PBEsol ΔSCF on r2SCAN+rVV10 geometries run on diamond(111), with one H on each top C atom finished: C 1s binding energy (interior line, about 2 Å deep, referenced to the vacuum level, calibrated to one measured line) = 288.37 eV